Simulation summary

| Compound | Symmetry | Case | Method | Remark | Result | expt. |
|---|---|---|---|---|---|---|
| Ta9Co2S6 | P-62m | Fe substituting for Co, 1 in 4 | DFT-PBEsol | - | substitutional energy 0.15 eV | - |
| Zr4CrZn3 | P4/mmm | (110) surface, 9.3 Å film | DFT (LDA) | - | calculated electronic band gap 0.00 eV | - |
| Ta5W2 | R-3m | (0001)-oriented surface, 19.5 Å film | HISS | - | calculated electronic band gap 0.00 eV | - |
| CuCd6InO8 | P-42m | neutral Li interstitial defect, 32-atom cell | DFT-PBEsol | - | near-Fermi-level density of states (DOS, window half-width ≈ 0.4 eV) 0.138 states/eV per atom; total magnetic moment per cell 0.000 μ_B; largest atomic spin magnetic moment 0.000 μ_B | - |
| PtNi2Cu3 | R-3m | - | r2SCAN+rVV10 | - | heat of formation -0.04 eV per atom | - |
| Zr3RuRh2 | P-3m1 | Hf atom occupying a Zr lattice site (next to 5 Rh and 3 Ru), 1 in 18 | MS-PBEl | doubtful: it includes the strain energy of another functional's geometry | substitutional energy -0.21 eV | - |
| lanthanum lutetium oxide | Pnma | P atom occupying an O lattice site (4-fold site), 1 in 24 | r2SCAN+D3(BJ)-ATM | - | total magnetic moment per cell 1 μ_B; largest atomic spin magnetic moment 0.475 μ_B | - |
| Sc2Pd4Zn3 | C2/m | - | DFT-r2SCAN | - | D_calc 8.436 g/cc; mean distance to the closest neighbouring atom 2.668 Å; cell parameter a 8.408 Å; cell parameter along the b axis 4.106 Å; lattice parameter c 8.332 Å; conventional unit cell angle β 103.1 degrees | - |
| CsRbZn2P2 | P-3m1 | (11-20)-oriented surface, 10.2 Å film | DFT-PBEsol | - | E_vac − E_CBM 2.24 eV | - |
| TiPt2Al | P4/mmm | neutral Ti vacancy, 32-atom cell | SCAN+rVV10 | - | near-Fermi-level density of states (DOS, window half-width ≈ 0.4 eV) 0.670 states/eV per atom | - |
| YPt2Zn | P4/mmm | neutral Pt-on-Zn antisite, 32-atom cell | DFT-HSE06 | - | near-Fermi-level density of states (DOS, window half-width ≈ 0.4 eV) 0.196 states/eV per atom | - |
| ScMnFeB2 | I-4m2 | neutral N interstitial, 25-atom cell | v2-sregTM | - | near-Fermi-level density of states (DOS, window half-width ≈ 0.4 eV) 0.540 states/eV per atom; DOS spin polarization near EF 11.57 %; total magnetic moment per cell 12.55 μ_B; largest atomic spin magnetic moment 1.543 μ_B | - |
| Sc2GeTe | R-3m | neutral Sc vacancy, 28-atom cell, from the pure elements | DFT-HSE06 | doubtful: it includes the strain energy of another functional's geometry | formation enthalpy 4.53 eV | - |
| zirconium pentatelluride | Cmcm | Pd atom occupying a Zr lattice site, 16.7% Pd | r2SCAN+rVV10 | - | calculated E_LUMO − E_HOMO 0.000 eV | - |
| Sc4Ir2PdZn | R-3m | neutral Pd-on-Zn antisite, 32-atom cell | HSE03 | - | near-Fermi-level density of states (DOS, window half-width ≈ 0.4 eV) 0.420 states/eV per atom | - |
| selenium | P212121 | neutral vacancy (site 1 of 4), 32-atom cell | HSE06+D3(BJ) | - | calculated maximum bandgap in the neighbourhood of the Fermi energy 2.183 eV; calculated E_LUMO − E_HOMO 2.183 eV | undoped Se (P3121): band gap = 1.74 eV |
| CeFe2P2 | I4/mmm | (1 0 0)-oriented surface, 7.6 Å film | DFT-r2SCAN | - | vacuum work function 4.09 eV | - |
| KLaTi2O6 | Imm2 | Ba substituting for La, 1 in 4 | DFT-r2SCAN | - | cell parameter a 5.555 Å; cell parameter along the b axis 7.816 Å; lattice parameter c 5.574 Å; average of the 12 shortest interatomic distances from the doping site 2.865 Å; atomic volume change ΔΩ/Ω0 1.662 % | - |
| Ca6IrAg5 | C2/m | - | DFT (LDA) | - | near-Fermi-level density of states (DOS, window half-width ≈ 0.4 eV) 0.564 states/eV per atom | - |
| MnRh4NiGa2 | P4/mmm | neutral Ni vacancy, 32-atom cell, from the pure elements | DFT-r2SCAN | - | formation enthalpy 1.50 eV | - |
| Li2CuAs | Cmcm | - | PET-MAD-S 1.6 (machine-learned potential) | - | ΘD (elastic) 345.4 K | - |
| Nb3Mo2CrC5N | Cm | - | DFT-HSE06 | not the ground state; doubtful: the cell isn't fully relaxed | calculated electronic band gap 0.00 eV | - |
| Sr2ZnSb2 | Ibam | Ge atom occupying a Sb lattice site, 1 in 12 | DFT-HSE06 | - | calculated maximum bandgap in the neighbourhood of the Fermi energy 0.259 eV; calculated E_LUMO − E_HOMO 0.000 eV | - |
| Hf3Ru2Pd | P4/mmm | (101) surface, 12.1 Å film | rev-vdW-DF2 | doubtful: it includes the strain energy of another functional's geometry | surface energy σ 2.56 J m⁻² | - |
| CrPdAs | Pnma | - | DFT-PBEsol | - | calculated electronic band gap 0.00 eV | - |
| In2AuCoSb2 | R-3m | - | PET-OMat-S (machine-learned potential) | - | C44 20.51 GPa; Hill-averaged Poisson ratio 0.376; isotropic aggregate VP 3.517 km s⁻¹; polycrystalline transverse sound velocity 1.568 km s⁻¹; ΘD (elastic) 185.4 K | - |
| LuAlB2O6 | R-3 | Cd atom occupying an Al lattice site, 1 in 4 | PET-OMat-S (machine-learned potential) | - | substitutional energy 6.46 eV | - |
| Ca4Mg3H14 | P31m | - | DFT-r2SCAN | - | cell parameter a 6.206 Å; lattice parameter c 6.862 Å | - |
| rock salt indium(III) arsenide | - | Sn atom occupying an In lattice site, 1 in 16 | DFT (LDA) | doubtful: it includes the strain energy of another functional's geometry | substitutional energy -0.08 eV | - |
| Hf3Pd5 | P4/mmm | (1 1 0)-oriented surface, 9.6 Å film | DFT-PBEsol | - | surface energy σ 1.72 J m⁻² | - |
| AuAl | Pnma | (010) surface, 8.8 Å film | DFT-r2SCAN | - | surface energy σ 1.18 J m⁻² | - |
| K2Cd2STe2 | C2/m | - | DFT-r2SCAN | - | directionally averaged hole effective mass (harmonic mean) 0.538 m_0; G_VRH 8.31 GPa; Young's modulus E in the Hill approximation 21.87 GPa; Hill-averaged Poisson ratio 0.317; isotropic aggregate VP 2.724 km s⁻¹; polycrystalline transverse sound velocity 1.411 km s⁻¹ | - |